Calculated properties

P replacing S in Cs2PdS2 (Immm, no. 71) (substituted fraction x = 1/14) was studied in r²SCAN, where its substitution energy equals 1.69 eV. A (100)-oriented film of CaMn2NP (≈7-Å-thick layer with the outermost Mn substituted by Fe, indices in the ordered crystal's lattice basis) was studied in GGA-PBEsol, where its work function Φ equals 3.86 eV. A neutral vacant Si site (site 4 of 11) in GeSi15 (Pmm2, no. 25) (supercell size: 32 atoms, chemical potential limit: Si-rich) was studied in GGA-PBEsol, where its energy of formation equals 3.18 eV. ScHfAg4 (P4/mmm, no. 123) was studied in PET-OMAD-S (machine-learned potential), where its mean atomic volume equals 18.0 Å^3/atom. The (110) surface of Ti8Ta (I4/mmm) (12.2 Å film) was studied in r2SCAN+D3(BJ), where its surface energy γ equals 2.18 J/m^2. Within r²SCAN, Na replacing Ca (12-fold site) in Ca3Pd9B2Sn (P-3m1, no. 164) (substituted fraction x = 1/6) is found to have a mean density of states in a window of roughly ±0.4 eV centred on EF of 0.321 states/eV per atom. Within r²SCAN, Ca3MnN4 (Pmn2_1, no. 31) is found to have a mean density of states in a window of roughly ±0.4 eV centred on EF of 0.270 states/eV per atom, a DOS spin polarization near EF of 99.78 % and a maximum local spin moment of 0.915 Bohr magnetons. Within r2SCAN+D3(BJ), ZrSn2S2Se4 (Cm, no. 8) (remark: doubtful) is found to have a hole effective mass (harmonic mean over directions) of 0.415 m0.